Compound	Symmetry	Functional	Remark	Mixing enthalpy with respect to Fm3̄m AgBr and Fm3̄m CuBr [meV atom⁻¹]
AgBr₄Cu₃	Pm3̄m, #221	PBEsol	doubtful: the cell and its end members may not have kept one structure	38.41